Computed values

(101) facet of SiO2 (α-cristobalite) terminated by NH2 at an areal density of 4.9 nm⁻², band of the scissor of NH2 bonded to Hf and Si (mixed with the scissor of NH2 bonded to Si; 2 modes per cell) at the reacting site after the step N-H* + HfCl4 → N-HfCl3* + HCl, in-plane cell area of 1.6 nm² by DFT (PBEsol) (remark: not checked against measurements; one of several forms of this termination; the product may have lower forms) → IR intensity per cell from the dynamic dipole normal to the surface 18 km/mol
(2×1)-reconstructed Si(100) surface with each dimer atom capped by a single H, band of the symmetric C-H stretch of CH2 bonded to two C (mixed with the symmetric C-H stretch of CH2 bonded to C and Si; one mode per cell) at the reacting site after the step Si-H* + Si(nPr)(OMe)3 → Si-Si(nPr)(OMe)2* + MeOH, in-plane cell area of 1.2 nm² by rev-vdW-DF2 (remark: not checked against measurements; the product may have lower forms) → IR intensity per cell from the dynamic dipole normal to the surface 11 km/mol